According to r2SCAN, the (010) surface plane of MnB4 (manganese tetraboride) in Pnnm, #58 (8.0 Å thick film) (remark: doubtful) has a work function φ of 5.79 eV.
At the r2SCAN level, the (101) surface of Sc3NiZn2 in P4/mmm (12.3 Å film) shows a work function φ of 3.21 eV.
At the HSE06 level, a (100) surface slab of TiCo2Al2 (~11 Å thick, outermost Al replaced by Ge) (remark: doubtful) shows a work function φ of 4.29 eV.
At the PBEsol level, an antimony atom occupying a hafnium lattice site in a sheet of HfTaS2Se2 (substituted fraction x = 1/6) (remark: doubtful) shows a work function φ of 4.94 eV.
According to N12, a (001) surface slab of HfIn2 (~13 Å thick, outermost In replaced by Ga) has a work function φ of 3.64 eV.
According to HSE06, Ni5CuAl4(110) in P4/mmm, #123 (6.1 Å thick film) has a work function φ of 4.82 eV.
According to HSE06, Ba2LaRhO6(110) in Fm-3m, #225 (12.0 Å thick film) has a work function φ of 3.82 eV.
At the r2SCAN level, a 2D form of KOsOCl4 in C2/m, #12 (layer number N = 1) shows a work function φ of 6.95 eV.
At the PBEsol level, Ti3VAl2N2(11-20) in P3m1, #156 (4.4 Å thick film) shows a work function φ of 3.74 eV.
At the HSE06 level, the (110) surface of CaCuO2 in Cmmm (13.5 Å film) shows a work function φ of 6.33 eV.
At the PBEsol level, MgPrGa(10-10) in P-62m, #189 (6.4 Å thick film) shows a work function φ of 2.77 eV.
At the WC level, the (11-20) surface plane of ScO (scandium monoxide) in R-3m, #166 (6.6 Å thick film) shows a work function φ of 2.07 eV.
According to r2SCAN+D3(BJ)+SOC, Nb2Ir2In(100) in P4/mbm, #127 (3.8 Å thick film) has a work function φ of 4.39 eV.
According to PBEsol, BaRh2B2(101) in I4/mmm, #139 (7.3 Å thick film) has a work function φ of 3.99 eV.
At the optPBE-vdW level, Rh2In2Sn(101) in P4/mbm, #127 (11.4 Å thick film) shows a work function φ of 4.59 eV.
At the r2SCAN+rVV10 level, NbMo4(100) in I4/m, #87 (7.1 Å thick film) shows a work function φ of 4.33 eV.
At the LDA level, IrAsTe(100) in Pmn2_1, #31 (13.8 Å thick film) shows a work function φ of 5.12 eV.
At the HSE06 level, the (110) surface of NbRuCu in I4mm (9.1 Å film) shows a work function φ of 4.58 eV.
According to PBEsol, the (001) surface of PtNiZn3 in C2/c (8.6 Å film) has a work function φ of 4.87 eV.
At the vdW-DF3-opt2 level, arsenopyrite-type rhodium diantimonide(001) (9.0 Å thick film) shows a work function φ of 4.77 eV.
According to PBEsol, V2Pd(100) in P4/nmm, #129 (5.9 Å thick film) has a work function φ of 4.00 eV.
At the r2SCAN level, Au4Cu3(100) in I4/mmm, #139 (4.4 Å thick film) shows a work function φ of 4.66 eV.
According to r2SCAN, Y3Ag2In(110) in P4/mmm, #123 (10.2 Å thick film) has a work function φ of 3.51 eV.
According to r2SCAN+SOC, the (100) surface of PtAg3 in I4/mmm (4.0 Å film) has a work function φ of 4.60 eV.